| Compound | Symmetry | Theory | Remark | Magnetic moment [μB per atom] |
|---|---|---|---|---|
| LuGa32Al15O72 | P3 | r2SCAN meta-GGA | - | 0.00 |
| Ba2NiRh | R3m, #160 | r2SCAN meta-GGA | the magnetic order is undecided | 0.16 |
| Mn4Co8Ga3As | R-3m | r2SCAN meta-GGA | the magnetic order is undecided | 1.17 |
| Al2SbAs | I-42d, #122 | HSE06+D3 | - | 0.00 |
| Sr3Al3N5 | P-1, #2 | r²SCAN+rVV10 | - | 0.00 |
| Zr2Cu | I4/mmm | r2SCAN meta-GGA | - | 0.00 |
| Tm2Ir2Cu | Immm, #71 | r2SCAN meta-GGA | 4f moments left out | 0.00 |
| CaMnF6 | R-3, #148 | r²SCAN+U | the magnetic order is undecided | 0.38 |